Simulation summary

Hf₂ZrTaSe₈ (P2/m), -0.5% uniaxial deformation along [010] / PBE+D3(BJ) (remark: doubtful) / D(E) averaged from about 0.4 eV below to about 0.4 eV above EF 0.273 states/eV per atom
InGaBSb₃ (P3m1) / PBEsol / V/N 26.8 Å^3/atom
Pb4C3Ge (P3m1) / rev-vdW-DF2 / mass density 8.863 g/cm3 / mean nearest-neighbor separation 2.373 Å / cell length a 3.891 Å / cell parameter along the c axis 13.39 Å / average Pb-site bond length (first coordination sphere) 2.349 Å
BiSbSe3, sheet / LDA (remark: doubtful) / ionization potential 5.94 eV
Li₃Fe₃PdO₈ (R3̄m) / LDA (remark: doubtful: it includes the strain energy of another functional's geometry) / formation energy from the elements -1.56 eV per atom
In₂CTe (R3m) / MACE-MPA-0 (machine-learned potential) / minimum optical phonon frequency ω_min at the Γ point (imaginary modes negative) 47.01 cm⁻¹
TaNbO₅ (P2₁/m), biaxial ε∥ = +3.6%, (001) plane / HSE06@PBE / computed lowest direct band-gap energy E_dir 3.494 eV
Nb₅S₄ (I4/m) / PBEsol / V/N 16.8 Å^3/atom
SbBAs₂ (P3̄m1) / LDA / formation energy from the elements 0.27 eV per atom
trigonal tellurium (P3₂21) / PBE+D3(BJ) / minimum optical phonon frequency ω_min at the Γ point (imaginary modes negative) 81.16 cm⁻¹
NaMgP (P6₃mc) / GW (G₀W₀@LDA) / computed lowest direct band-gap energy E_dir 1.638 eV
NaLaHf₂O₆ (Fm3̄m) / PBE / V/N 13.8 Å^3/atom
Li₂ZnMnO₄ (P6̄m2) / r2SCAN / net magnetic moment μ 0.38 μ_B/atom
ordered Sn₀.₂₅Si₀.₇₅O₂ (Cmmm) / r2SCAN+D3(BJ)-ATM / V/N 8.8 Å^3/atom
Suzuki phase Li₆MgF₈, biaxial ε∥ = -2%, (110) plane / PET-MAD-S 1.6 (machine-learned potential) / V/N 8.7 Å^3/atom
lithium sulfide (Li₂S) (Fm3̄m), using the Li₂Se cell parameters / PET-OMAD-S+D3(BJ) (machine-learned potential) / K0 26 GPa; vs measured: unstrained Li2S (Fm-3m): bulk modulus = 52 GPa